Relaxed structures from a DFT study of the reaction N-H* + Al2Me6 → N-Al2Me5* + CH4 (first ligand exchange) on β-Si3N4(0001) with 6.0 NH2 and 6.0 NH per nm²

They can include metastable forms, forms that only their symmetry keeps from distorting, and reference structures, such as a clean host or a free molecule. Many lattices were held, and may come from another functional. Learned potentials proposed many of the starting structures, and made any amorphous part.

A slab (2 Al, 6 C, 63 H, 69 N and 45 Si atoms), relaxed in r2SCAN+rVV10 with the first 60 atoms held:
185
Lattice="13.1581 0 0 -6.5791 11.3953 0 0 0 27.5" pbc="T T F"
H 10.907 0.976 6
H 6.859 1.361 6
H 1.971 1.461 6
H 4.328 4.775 6
H 0.28 5.159 6
H 8.55 5.26 6
H -2.251 8.573 6
H 6.859 8.958 6
H 1.971 9.058 6
H 4.546 1.866 6.36
H -0.657 2.727 6.36
H 9.269 3.005 6.359
H -2.033 5.664 6.36
H 5.922 6.525 6.36
H 2.689 6.803 6.359
H 4.546 9.463 6.36
H -0.657 10.323 6.36
H -3.89 10.602 6.359
N 8.772 0 7.197
Si 10.487 0.212 7.197
Si 7.731 1.379 7.197
Si 1.52 2.207 7.197
N -0.203 2.392 7.197
N 4.609 2.426 7.197
N 8.752 2.779 7.197
N 2.193 3.798 7.197
Si 3.908 4.011 7.197
Si 1.152 5.177 7.197
Si 8.099 6.006 7.197
N -1.97 6.225 7.197
N 6.376 6.191 7.197
N 2.173 6.577 7.197
N -4.386 7.597 7.197
Si -2.672 7.809 7.197
Si 7.731 8.975 7.197
Si 1.52 9.804 7.197
N -0.203 9.989 7.197
N 4.609 10.023 7.197
N -4.406 10.375 7.197
N 4.386 0 8.649
N 10.985 1.02 8.649
N 1.97 1.372 8.649
N 6.783 1.406 8.649
Si 5.059 1.591 8.649
Si -1.152 2.42 8.649
Si 9.251 3.586 8.649
N -2.193 3.799 8.649
N 4.406 4.818 8.649
N 0.203 5.205 8.649
N 8.549 5.171 8.649
Si -1.52 5.389 8.649
Si 5.427 6.218 8.649
Si 2.672 7.384 8.649
N 4.386 7.597 8.649
N -2.173 8.617 8.649
N 1.97 8.969 8.649
N 6.782 9.003 8.649
Si 5.059 9.188 8.649
Si -1.152 10.017 8.649
Si -3.908 11.183 8.649
N 8.772 -0.001 10.132
Si 10.493 0.2 10.101
Si 7.738 1.39 10.101
Si 1.505 2.208 10.102
N -0.219 2.392 10.094
N 4.616 2.413 10.093
N 8.76 2.791 10.093
N 2.193 3.799 10.132
Si 3.914 3.999 10.101
Si 1.16 5.189 10.102
Si 8.085 6.007 10.101
N -1.961 6.212 10.094
N 6.36 6.19 10.095
N 2.183 6.591 10.096
N -4.386 7.597 10.131
Si -2.665 7.797 10.102
Si 7.738 8.987 10.101
Si 1.506 9.804 10.101
N -0.219 9.987 10.094
N 4.618 10.009 10.095
N -4.4 10.39 10.093
N 10.99 1.003 11.553
N 1.95 1.376 11.556
N 6.792 1.419 11.553
Si 5.073 1.584 11.552
Si -1.163 2.409 11.556
Si 9.246 3.602 11.554
N -2.193 3.799 11.647
N 4.413 4.8 11.557
N 0.218 5.22 11.557
N 8.532 5.174 11.552
Si -1.503 5.386 11.556
Si 5.419 6.205 11.558
Si 2.67 7.399 11.557
N -2.168 8.598 11.555
N 1.952 8.972 11.557
N 6.795 9.017 11.555
Si 5.076 9.186 11.557
Si -1.166 10.005 11.553
Si -3.914 11.198 11.555
N -2.195 11.394 11.641
N 4.389 7.597 11.654
N -0.159 2.421 12.938
N 4.557 2.443 12.934
N 8.749 2.725 12.933
N 6.427 6.215 12.94
N -2.011 6.252 12.938
N 2.181 6.521 12.942
N -0.164 10.02 12.936
N 4.557 10.054 12.937
N -4.402 10.32 12.936
Si 10.469 0.233 13.015
Si 7.718 1.366 13.016
Si 1.535 2.207 13.021
Si 3.897 4.017 13.015
Si 1.146 5.16 13.02
Si 8.124 6.004 13.018
Si -2.678 7.824 13.02
Si 7.729 8.957 13.015
Si 1.529 9.812 13.012
N 8.766 0.003 13.176
N 2.194 3.797 13.183
N -4.383 7.594 13.179
H 4.133 1.81 13.614
H 9.51 2.674 13.613
H -0.497 3.103 13.618
H -2.436 5.616 13.615
H 2.944 6.467 13.62
H 6.098 6.908 13.613
H 4.129 9.421 13.614
H -3.645 10.277 13.62
H -0.503 10.701 13.617
N 10.896 1.148 14.415
N 6.718 1.293 14.423
N 2.094 1.374 14.427
N 4.362 4.906 14.425
N 0.145 5.092 14.426
N 8.699 5.165 14.411
N -2.249 8.725 14.429
N 6.72 8.893 14.416
N 2.072 8.98 14.432
H 5.357 5.069 14.53
H 1.767 8.017 14.517
H 6.066 9.658 14.522
H 1.775 0.424 14.564
H 11.872 1.363 14.565
H 6.039 2.032 14.552
H 8.399 4.212 14.559
H -0.529 5.833 14.56
H -1.272 8.934 14.581
H 10.444 0.855 15.271
H 7.21 1.088 15.283
H 2.027 1.909 15.284
H 3.956 4.553 15.284
H 0.632 4.868 15.284
H 8.733 5.694 15.271
H -2.704 8.42 15.281
H 7.222 8.728 15.28
H 1.879 9.491 15.286
H 4.06 8.482 15.815
H 4.982 7.082 15.854
H 5.534 11.016 16.283
H 7.646 6.877 16.483
C 4.336 7.677 16.516
H 3.415 7.102 16.665
C 5.705 10.672 17.309
H 6.751 10.351 17.361
C 7.511 7.223 17.515
H 2.135 10.397 17.486
H 7.881 8.254 17.559
H 5.052 4.542 17.767
Al 4.429 9.289 17.855
H 12.193 0.162 17.951
Al 5.629 7.021 18.033
H 8.177 6.618 18.142
H 1.915 8.864 18.329
C 2.566 9.743 18.254
C 4.93 5.277 18.572
H 3.864 5.303 18.824
H 2.473 10.288 19.201
H 5.457 4.869 19.442
C 5.174 8.353 19.631
H 5.297 9.403 19.936
H 6.086 7.906 20.056
H 4.331 7.952 20.202

A slab (2 Al, 6 C, 63 H, 69 N and 45 Si atoms), relaxed in r2SCAN+rVV10 with the first 60 atoms held:
185
Lattice="13.1581 0 0 -6.5791 11.3953 0 0 0 27.5" pbc="T T F"
H 10.907 0.976 6
H 6.859 1.361 6
H 1.971 1.461 6
H 4.328 4.775 6
H 0.28 5.159 6
H 8.55 5.26 6
H -2.251 8.573 6
H 6.859 8.958 6
H 1.971 9.058 6
H 4.546 1.866 6.36
H -0.657 2.727 6.36
H 9.269 3.005 6.359
H -2.033 5.664 6.36
H 5.922 6.525 6.36
H 2.689 6.803 6.359
H 4.546 9.463 6.36
H -0.657 10.323 6.36
H -3.89 10.602 6.359
N 8.772 0 7.197
Si 10.487 0.212 7.197
Si 7.731 1.379 7.197
Si 1.52 2.207 7.197
N -0.203 2.392 7.197
N 4.609 2.426 7.197
N 8.752 2.779 7.197
N 2.193 3.798 7.197
Si 3.908 4.011 7.197
Si 1.152 5.177 7.197
Si 8.099 6.006 7.197
N -1.97 6.225 7.197
N 6.376 6.191 7.197
N 2.173 6.577 7.197
N -4.386 7.597 7.197
Si -2.672 7.809 7.197
Si 7.731 8.975 7.197
Si 1.52 9.804 7.197
N -0.203 9.989 7.197
N 4.609 10.023 7.197
N -4.406 10.375 7.197
N 4.386 0 8.649
N 10.985 1.02 8.649
N 1.97 1.372 8.649
N 6.783 1.406 8.649
Si 5.059 1.591 8.649
Si -1.152 2.42 8.649
Si 9.251 3.586 8.649
N -2.193 3.799 8.649
N 4.406 4.818 8.649
N 0.203 5.205 8.649
N 8.549 5.171 8.649
Si -1.52 5.389 8.649
Si 5.427 6.218 8.649
Si 2.672 7.384 8.649
N 4.386 7.597 8.649
N -2.173 8.617 8.649
N 1.97 8.969 8.649
N 6.782 9.003 8.649
Si 5.059 9.188 8.649
Si -1.152 10.017 8.649
Si -3.908 11.183 8.649
N 8.772 -0.001 10.133
Si 10.493 0.2 10.101
Si 7.738 1.39 10.102
Si 1.506 2.208 10.101
N -0.219 2.391 10.094
N 4.616 2.412 10.093
N 8.76 2.792 10.094
N 2.192 3.799 10.131
Si 3.913 3.998 10.1
Si 1.159 5.189 10.102
Si 8.086 6.007 10.102
N -1.961 6.211 10.094
N 6.361 6.19 10.093
N 2.181 6.591 10.095
N -4.386 7.598 10.131
Si -2.665 7.797 10.102
Si 7.738 8.988 10.1
Si 1.506 9.804 10.102
N -0.219 9.988 10.095
N 4.616 10.01 10.094
N -4.399 10.39 10.094
N 4.384 -0.001 11.645
N 10.992 1.002 11.554
N 1.95 1.376 11.556
N 6.793 1.42 11.555
Si 5.074 1.586 11.553
Si -1.162 2.409 11.556
Si 9.247 3.602 11.555
N -2.192 3.799 11.647
N 4.412 4.799 11.553
N 0.217 5.221 11.557
N 8.533 5.175 11.555
Si -1.504 5.386 11.557
Si 5.417 6.204 11.555
Si 2.669 7.399 11.556
N 4.387 7.596 11.648
N -2.167 8.598 11.556
N 1.953 8.972 11.558
N 6.794 9.02 11.552
Si 5.074 9.183 11.554
Si -1.166 10.005 11.555
Si -3.914 11.199 11.556
N -0.156 2.424 12.937
N 4.561 2.449 12.934
N 8.753 2.728 12.937
N -2.017 6.25 12.939
N 6.424 6.217 12.934
N 2.179 6.526 12.942
N -0.162 10.023 12.938
N 4.55 10.048 12.935
N -4.406 10.32 12.937
Si 10.471 0.231 13.015
Si 7.72 1.368 13.018
Si 1.538 2.212 13.018
Si 3.901 4.022 13.016
Si 1.146 5.164 13.02
Si 8.117 6.005 13.02
Si -2.681 7.822 13.019
Si 7.725 8.955 13.012
Si 1.532 9.811 13.014
N 8.767 0.004 13.181
N 2.195 3.801 13.179
N -4.386 7.595 13.181
H 4.14 1.817 13.617
H 9.51 2.68 13.62
H -0.493 3.108 13.617
H -2.438 5.617 13.621
H 2.95 6.458 13.61
H 6.083 6.896 13.615
H 4.123 9.414 13.611
H -3.645 10.269 13.617
H -0.498 10.711 13.614
N 10.914 1.139 14.416
N 6.721 1.297 14.426
N 2.102 1.378 14.422
N 4.348 4.925 14.412
N 0.147 5.093 14.427
N 8.674 5.179 14.431
N -2.245 8.727 14.425
N 6.703 8.885 14.4
N 2.07 8.98 14.444
H 11.895 1.352 14.54
H 1.775 8.012 14.513
H 6.023 9.626 14.501
H 1.799 0.423 14.553
H 6.046 2.04 14.555
H 8.364 4.225 14.563
H 5.325 5.132 14.564
H -0.527 5.837 14.556
H -1.265 8.941 14.555
H 10.495 0.807 15.275
H 7.221 1.099 15.283
H 2.052 1.911 15.281
H 3.869 4.693 15.271
H 0.649 4.896 15.283
H 8.594 5.716 15.286
H -2.672 8.401 15.282
H 7.153 8.643 15.271
H 1.8 9.486 15.282
H 3.636 6.955 16.023
H 4.025 9.657 16.121
H 5.585 10.155 16.572
H 2.191 6.539 16.935
C 3.232 6.872 17.038
H 6.429 7.118 17.002
C 4.592 9.973 17.013
H 7.843 8.141 17.293
H 4.216 10.952 17.325
H 3.782 6.064 17.535
H 1.173 9.92 17.609
C 6.944 7.718 17.761
Al 3.343 8.572 18
H 7.303 7.022 18.529
Al 5.804 9.123 18.525
C 1.758 9.611 18.484
H -5.943 11.233 18.892
H 2 10.523 19.04
H 1.077 9.024 19.111
C 6.533 10.641 19.512
C 4.371 8.266 19.845
H 3.628 7.459 19.925
H 5.754 11.323 19.87
H 5.263 7.77 20.255
H 7.108 10.324 20.39
H 4.078 9.039 20.561

A slab (2 Al, 6 C, 63 H, 69 N and 45 Si atoms), relaxed in r2SCAN+rVV10 with the first 60 atoms held:
185
Lattice="13.1581 0 0 -6.5791 11.3953 0 0 0 27.5" pbc="T T F"
H 10.907 0.976 6
H 6.859 1.361 6
H 1.971 1.461 6
H 4.328 4.775 6
H 0.28 5.159 6
H 8.55 5.26 6
H -2.251 8.573 6
H 6.859 8.958 6
H 1.971 9.058 6
H 4.546 1.866 6.36
H -0.657 2.727 6.36
H 9.268 3.005 6.359
H -2.033 5.664 6.36
H 5.922 6.525 6.36
H 2.69 6.803 6.359
H 4.546 9.463 6.36
H -0.657 10.323 6.36
H -3.89 10.602 6.359
N 8.772 0 7.197
Si 10.487 0.212 7.197
Si 7.731 1.378 7.197
Si 1.52 2.207 7.197
N -0.203 2.392 7.197
N 4.609 2.426 7.197
N 8.752 2.779 7.197
N 2.193 3.798 7.197
Si 3.908 4.011 7.197
Si 1.152 5.177 7.197
Si 8.099 6.006 7.197
N -1.97 6.225 7.197
N 6.376 6.19 7.197
N 2.173 6.577 7.197
N -4.386 7.597 7.197
Si -2.672 7.809 7.197
Si 7.731 8.975 7.197
Si 1.52 9.804 7.197
N -0.203 9.989 7.197
N 4.609 10.023 7.197
N -4.406 10.375 7.197
N 4.386 0 8.649
N 10.985 1.02 8.649
N 1.97 1.372 8.649
N 6.782 1.406 8.649
Si 5.059 1.591 8.649
Si -1.152 2.42 8.649
Si 9.251 3.586 8.649
N -2.193 3.798 8.649
N 4.406 4.818 8.649
N 0.203 5.205 8.649
N 8.549 5.171 8.649
Si -1.52 5.39 8.649
Si 5.427 6.218 8.649
Si 2.672 7.384 8.649
N 4.386 7.597 8.649
N -2.173 8.617 8.649
N 1.97 8.969 8.649
N 6.782 9.003 8.649
Si 5.059 9.188 8.649
Si -1.152 10.017 8.649
Si -3.908 11.183 8.649
N 8.772 -0.001 10.132
Si 10.493 0.2 10.101
Si 7.738 1.39 10.101
Si 1.505 2.208 10.102
N -0.219 2.392 10.094
N 4.616 2.413 10.093
N 8.76 2.791 10.093
N 2.193 3.798 10.133
Si 3.914 3.999 10.102
Si 1.16 5.189 10.102
Si 8.085 6.007 10.101
N -1.961 6.212 10.094
N 6.359 6.19 10.095
N 2.183 6.59 10.096
N -4.386 7.597 10.13
Si -2.665 7.797 10.102
Si 7.738 8.987 10.1
Si 1.505 9.804 10.101
N -0.219 9.988 10.094
N 4.617 10.009 10.095
N -4.401 10.39 10.094
N 4.382 0 11.642
N 10.99 1.004 11.554
N 1.949 1.376 11.557
N 6.792 1.42 11.553
Si 5.073 1.585 11.553
Si -1.164 2.409 11.556
Si 9.246 3.602 11.554
N -2.193 3.8 11.647
N 4.412 4.8 11.558
N 0.218 5.22 11.557
N 8.533 5.174 11.551
Si -1.502 5.386 11.556
Si 5.419 6.205 11.559
Si 2.669 7.399 11.558
N -2.168 8.599 11.555
N 1.952 8.972 11.557
N 6.795 9.015 11.554
Si 5.077 9.186 11.558
Si -1.167 10.006 11.553
Si -3.915 11.198 11.556
N 4.389 7.597 11.655
N -0.159 2.423 12.938
N 4.557 2.445 12.936
N 8.749 2.726 12.934
N 6.427 6.211 12.941
N -2.009 6.252 12.938
N 2.18 6.521 12.942
N -0.165 10.021 12.935
N 4.559 10.054 12.939
N -4.405 10.319 12.937
Si 10.469 0.233 13.017
Si 7.718 1.367 13.017
Si 1.534 2.207 13.021
Si 3.897 4.018 13.016
Si 1.146 5.16 13.02
Si 8.124 6.003 13.018
Si -2.677 7.824 13.019
Si 7.729 8.953 13.013
Si 1.527 9.812 13.012
N 8.766 0.003 13.177
N 2.193 3.797 13.184
N -4.381 7.592 13.174
H 4.134 1.812 13.616
H 9.508 2.677 13.616
H -0.496 3.108 13.616
H -2.435 5.617 13.615
H 2.942 6.468 13.62
H 6.099 6.904 13.616
H 4.125 9.42 13.61
H -3.648 10.275 13.62
H -0.504 10.702 13.617
N 10.897 1.147 14.417
N 6.719 1.293 14.424
N 2.093 1.373 14.428
N 4.359 4.909 14.429
N 0.144 5.089 14.425
N 8.703 5.171 14.413
N -2.25 8.725 14.429
N 6.722 8.877 14.414
N 2.072 8.98 14.428
H 5.353 5.072 14.535
H 1.771 8.016 14.516
H 6.076 9.645 14.537
H 1.776 0.421 14.558
H 11.874 1.371 14.556
H 6.043 2.032 14.558
H 8.399 4.221 14.574
H -0.529 5.831 14.562
H -1.272 8.934 14.58
H 10.457 0.847 15.277
H 7.21 1.077 15.282
H 2.011 1.903 15.286
H 3.953 4.549 15.284
H 0.629 4.858 15.282
H 8.737 5.71 15.267
H -2.702 8.416 15.28
H 7.223 8.687 15.274
H 1.897 9.491 15.285
H 4.127 8.563 15.764
H 4.931 7.098 15.905
H 5.782 11.112 16.213
C 4.324 7.782 16.515
H 7.512 6.62 16.625
H 3.356 7.296 16.675
H 2.371 10.746 17.214
C 5.921 10.725 17.228
H 6.935 10.313 17.275
H 7.856 8.11 17.506
C 7.41 7.113 17.6
Al 4.521 9.46 17.762
H 12.483 0.202 17.895
H 4.709 4.681 17.968
C 2.692 10.101 18.043
Al 5.515 7.111 18.104
H 1.954 9.295 18.124
H 8.033 6.55 18.305
C 4.655 5.471 18.728
H 3.595 5.612 18.967
H 2.601 10.709 18.95
H 5.135 5.065 19.626
C 5.126 8.564 19.61
H 5.331 9.614 19.866
H 5.979 8.064 20.093
H 4.232 8.268 20.166

A slab (2 Al, 5 C, 59 H, 69 N and 45 Si atoms), relaxed in r2SCAN+rVV10 with the first 60 atoms held:
180
Lattice="13.1581 0 0 -6.5791 11.3953 0 0 0 27.5" pbc="T T F"
H 10.907 0.976 6
H 6.859 1.361 6
H 1.971 1.461 6
H 4.328 4.775 6
H 0.28 5.159 6
H 8.55 5.26 6
H -2.251 8.573 6
H 6.859 8.958 6
H 1.971 9.058 6
H 4.546 1.866 6.36
H -0.657 2.727 6.36
H 9.269 3.005 6.359
H -2.033 5.664 6.36
H 5.922 6.525 6.36
H 2.689 6.803 6.359
H 4.546 9.463 6.36
H -0.657 10.323 6.36
H -3.89 10.602 6.359
N 8.772 0 7.197
Si 10.487 0.212 7.197
Si 7.731 1.379 7.197
Si 1.52 2.207 7.197
N -0.203 2.392 7.197
N 4.609 2.426 7.197
N 8.752 2.779 7.197
N 2.193 3.798 7.197
Si 3.908 4.011 7.197
Si 1.152 5.177 7.197
Si 8.099 6.006 7.197
N -1.97 6.225 7.197
N 6.376 6.191 7.197
N 2.173 6.577 7.197
N -4.386 7.597 7.197
Si -2.672 7.809 7.197
Si 7.731 8.975 7.197
Si 1.52 9.804 7.197
N -0.203 9.989 7.197
N 4.609 10.023 7.197
N -4.406 10.375 7.197
N 4.386 0 8.649
N 10.985 1.02 8.649
N 1.97 1.372 8.649
N 6.783 1.406 8.649
Si 5.059 1.591 8.649
Si -1.152 2.42 8.649
Si 9.251 3.586 8.649
N -2.193 3.799 8.649
N 4.406 4.818 8.649
N 0.203 5.205 8.649
N 8.549 5.171 8.649
Si -1.52 5.389 8.649
Si 5.427 6.218 8.649
Si 2.672 7.384 8.649
N 4.386 7.597 8.649
N -2.173 8.617 8.649
N 1.97 8.969 8.649
N 6.782 9.003 8.649
Si 5.059 9.188 8.649
Si -1.152 10.017 8.649
Si -3.908 11.183 8.649
N 8.772 0.001 10.129
Si 10.492 0.202 10.102
Si 7.739 1.391 10.103
Si 1.505 2.207 10.103
N -0.218 2.397 10.094
N 4.619 2.412 10.094
N 8.759 2.794 10.095
N 2.199 3.799 10.14
Si 3.919 3.996 10.1
Si 1.16 5.187 10.103
Si 8.087 6.004 10.103
N -1.959 6.209 10.097
N 6.361 6.192 10.092
N 2.186 6.586 10.094
N 8.772 7.594 10.132
Si -2.664 7.795 10.103
Si 7.738 8.986 10.1
Si 1.505 9.805 10.105
N -0.219 9.987 10.088
N 4.619 10.013 10.092
N -4.403 10.389 10.091
Si 5.077 1.566 11.545
Si 5.418 6.223 11.545
Si 2.668 7.413 11.545
Si -1.164 9.999 11.547
N 10.997 0.999 11.554
N 1.946 1.374 11.557
N 6.794 1.424 11.557
Si -1.165 2.409 11.556
Si 9.241 3.597 11.563
N 10.962 3.798 11.649
N 4.438 4.79 11.568
N 0.223 5.213 11.563
N 8.514 5.169 11.563
Si -1.501 5.384 11.562
N 4.387 7.606 11.638
N -2.169 8.594 11.555
N 1.948 8.976 11.555
N 6.796 9.022 11.556
Si 5.076 9.195 11.554
Si -3.916 11.197 11.551
N -2.199 11.386 11.625
N -0.153 2.433 12.933
N 4.538 2.401 12.937
N 8.749 2.715 12.941
N -2.016 6.249 12.942
N 6.409 6.279 12.947
N 2.223 6.472 12.904
N -0.163 10.03 12.914
N 4.556 10.047 12.941
N -4.399 10.325 12.937
Si 10.477 0.232 13.023
Si 7.722 1.347 13.025
Si 1.532 2.191 13.031
Si 3.891 3.975 12.991
Si 1.154 5.146 13.026
Si 8.118 6.012 13.026
Si -2.676 7.825 13.026
Si 7.732 8.968 13.016
Si 1.528 9.804 13.044
N 2.205 3.785 13.2
N -4.386 7.6 13.177
N 2.2 11.39 13.176
H 6.162 7.086 13.534
H 4.049 1.762 13.571
H 9.512 2.657 13.619
H -0.506 3.087 13.631
H -2.429 5.619 13.632
H 4.125 9.411 13.613
H -3.637 10.276 13.617
H -0.515 10.673 13.623
H 2.808 6.674 13.706
H 5.322 5.418 14.092
H 1.482 7.989 14.246
N 6.728 1.249 14.428
N 10.918 1.152 14.41
N 2.104 1.361 14.422
N 0.18 5.121 14.44
N 8.656 5.166 14.422
N -2.238 8.727 14.428
N 1.934 8.891 14.411
N 6.711 8.88 14.411
H 11.9 1.35 14.544
H 8.386 4.196 14.516
N 4.676 4.682 14.454
H 6.044 9.629 14.545
H 1.8 0.411 14.577
H 5.941 1.862 14.561
H -0.513 5.842 14.584
H -1.257 8.927 14.58
H 5.366 3.951 14.658
H 10.501 0.819 15.271
H 7.18 0.994 15.295
H 2.13 1.898 15.28
H 0.627 4.833 15.299
H 8.538 5.66 15.298
H -2.677 8.418 15.286
H 7.189 8.653 15.274
H 3.862 7.556 15.763
H 2.235 6.727 15.984
Al 2.151 9.003 16.218
Al 4.183 5.091 16.338
H 4.408 10.313 16.343
C 3.247 6.883 16.371
H 2.049 3.582 16.517
H 6.532 6.106 16.698
H 3.508 2.632 16.825
H -0.055 7.824 16.887
C 3.484 10.256 16.931
C 3.043 3.615 16.983
H 6.618 4.364 16.952
H 3.086 11.276 17.014
C 5.99 5.249 17.123
H -0.154 9.551 17.2
C 0.517 8.683 17.263
H 3.246 7.161 17.43
H 3.774 9.971 17.949
H 2.868 3.693 18.063
H 5.969 5.404 18.208
H 0.697 8.508 18.329

A slab (2 Al, 5 C, 59 H, 69 N and 45 Si atoms), relaxed in r2SCAN+rVV10 with the first 60 atoms held:
180
Lattice="13.1581 0 0 -6.5791 11.3953 0 0 0 27.5" pbc="T T F"
H 10.907 0.976 6
H 6.859 1.361 6
H 1.971 1.461 6
H 4.328 4.775 6
H 0.28 5.159 6
H 8.55 5.26 6
H -2.251 8.573 6
H 6.859 8.958 6
H 1.971 9.058 6
H 4.546 1.866 6.36
H -0.657 2.727 6.36
H 9.268 3.005 6.359
H -2.033 5.664 6.36
H 5.922 6.525 6.36
H 2.69 6.803 6.359
H 4.546 9.463 6.36
H -0.657 10.323 6.36
H -3.89 10.602 6.359
N 8.772 0 7.197
Si 10.487 0.212 7.197
Si 7.731 1.378 7.197
Si 1.52 2.207 7.197
N -0.203 2.392 7.197
N 4.609 2.426 7.197
N 8.752 2.779 7.197
N 2.193 3.798 7.197
Si 3.908 4.011 7.197
Si 1.152 5.177 7.197
Si 8.099 6.006 7.197
N -1.97 6.225 7.197
N 6.376 6.19 7.197
N 2.173 6.577 7.197
N -4.386 7.597 7.197
Si -2.672 7.809 7.197
Si 7.731 8.975 7.197
Si 1.52 9.804 7.197
N -0.203 9.989 7.197
N 4.609 10.023 7.197
N -4.406 10.375 7.197
N 4.386 0 8.649
N 10.985 1.02 8.649
N 1.97 1.372 8.649
N 6.782 1.406 8.649
Si 5.059 1.591 8.649
Si -1.152 2.42 8.649
Si 9.251 3.586 8.649
N -2.193 3.798 8.649
N 4.406 4.818 8.649
N 0.203 5.205 8.649
N 8.549 5.171 8.649
Si -1.52 5.39 8.649
Si 5.427 6.218 8.649
Si 2.672 7.384 8.649
N 4.386 7.597 8.649
N -2.173 8.617 8.649
N 1.97 8.969 8.649
N 6.782 9.003 8.649
Si 5.059 9.188 8.649
Si -1.152 10.017 8.649
Si -3.908 11.183 8.649
N 8.774 0 10.131
Si 10.496 0.197 10.103
Si 7.741 1.386 10.093
Si 1.502 2.209 10.101
N -0.223 2.389 10.097
N 4.617 2.415 10.09
N 8.757 2.792 10.098
N 2.193 3.798 10.129
Si 3.913 4.001 10.101
Si 1.16 5.189 10.101
Si 8.086 6.005 10.102
N -1.962 6.211 10.096
N 6.362 6.189 10.093
N 2.181 6.59 10.091
N -4.386 7.596 10.131
Si -2.665 7.798 10.104
Si 7.736 8.984 10.102
Si 1.512 9.8 10.108
N -0.216 9.998 10.097
N 4.621 10.009 10.097
N -4.402 10.387 10.092
N 6.791 1.41 11.547
Si 5.066 1.583 11.542
Si -3.921 11.199 11.548
N 4.374 0.003 11.633
N 10.988 0.993 11.562
N 1.948 1.376 11.553
Si -1.167 2.4 11.561
Si 9.239 3.601 11.563
N 4.422 4.794 11.555
N 0.213 5.207 11.551
N 8.532 5.175 11.557
Si -1.504 5.376 11.553
Si 5.422 6.204 11.557
Si 2.671 7.402 11.551
N 4.391 7.592 11.646
N -2.172 8.604 11.561
N 1.965 8.977 11.557
N 6.798 9.019 11.559
Si 5.076 9.181 11.561
Si -1.165 10.013 11.551
N 10.958 3.791 11.654
N -0.162 2.412 12.942
N 4.549 2.44 12.937
N -2.004 6.246 12.936
N 6.43 6.215 12.938
N 2.195 6.485 12.911
N -0.159 10.039 12.927
N 4.565 10.039 12.949
N -4.407 10.325 12.934
Si 10.482 0.216 13.03
Si 7.752 1.333 12.981
Si 1.529 2.201 13.02
N 8.734 2.721 12.952
Si 3.894 4.028 13.016
Si 1.144 5.144 13.014
Si 8.125 6.012 13.022
Si -2.677 7.809 13.016
Si 7.722 8.961 13.025
Si 1.532 9.768 13.062
N 2.195 3.784 13.173
N -4.379 7.606 13.172
N 2.194 11.373 13.188
H 4.039 1.815 13.57
H 9.499 2.667 13.629
H -0.497 3.092 13.628
H -2.432 5.615 13.617
H 2.949 6.441 13.599
H 6.088 6.892 13.622
H 4.161 9.404 13.639
H -3.691 10.374 13.654
H -0.715 9.901 13.766
H 5.983 2.144 14.167
H 1.721 7.904 14.244
H 6.121 0.558 14.356
N 10.904 1.144 14.418
N 2.11 1.371 14.421
N 6.679 1.417 14.411
N 4.341 4.92 14.421
N 0.152 5.076 14.422
N 8.715 5.197 14.414
N 1.935 8.883 14.441
N 6.739 8.877 14.43
N -2.157 8.636 14.466
H 1.736 0.453 14.617
H 11.88 1.361 14.565
H 8.428 4.249 14.606
H 5.319 5.137 14.56
H -0.531 5.808 14.556
H 6.046 9.588 14.614
H -1.251 8.35 14.824
H -2.829 8.572 15.221
H 10.454 0.88 15.285
H 2.147 1.934 15.262
H 3.904 4.616 15.281
H 0.648 4.885 15.283
H 8.754 5.74 15.266
H 7.18 8.561 15.283
H 1.99 11.13 15.837
H 9.307 2.923 16.193
Al 2.268 9.072 16.234
H 4.596 10.274 16.255
Al 7.057 1.541 16.36
H 0.406 10.387 16.401
H 4.756 8.555 16.598
C 1.229 11.071 16.624
H 4.539 1.018 16.732
H 4.82 2.755 16.8
C 8.405 2.902 16.816
H 7.994 3.918 16.832
C 4.126 9.435 16.784
H 0.217 7.671 17.021
C 5.241 1.783 17.091
H 1.693 6.717 17.066
C 1.285 7.717 17.271
H 1.625 10.972 17.635
H 8.748 2.704 17.841
H 4.206 9.655 17.856
H 5.208 1.749 18.187
H 1.352 7.857 18.356
